Mg2GeO4 (space group Fd-3m) / DFT (r2SCAN) / bulk modulus: 177 GPa; vs experiment: bulk modulus = 179 GPa (spinel, single crystal, 298 K, adiabatic)
dimorphite (tetraarsenic trisulfide) / r²SCAN+rVV10 / bulk modulus: 11 GPa; vs experiment: bulk modulus = 17 GPa (dimorphite, static compression)
ZrNbC2 (space group R-3m) / DFT (PBEsol) / bulk modulus: 279 GPa
Sc3Pt2 (space group I4/mmm) / r²SCAN+rVV10 / bulk modulus: 113 GPa
LaMoO3 (space group Pnma) / r²SCAN+U+rVV10 / bulk modulus: 182 GPa
As4Ru (space group C222_1) / DFT (r2SCAN) / bulk modulus: 120 GPa
Nb2Pd9Zr (space group I4/mmm) / DFT (r2SCAN) / bulk modulus: 204 GPa
HoMnAl (space group Imma) / DFT (r2SCAN) / bulk modulus: 72 GPa
AgAlGeTe4 (space group I-4) / r²SCAN+rVV10 / bulk modulus: 34 GPa
AsCuGa2Se2 (space group I-4m2) / DFT (r2SCAN) / bulk modulus: 70 GPa
Cd3NpO6 (space group R-3) / DFT (r2SCAN) / bulk modulus: 121 GPa
Hf2ZrC2 (space group R-3m) / DFT (r2SCAN) / bulk modulus: 163 GPa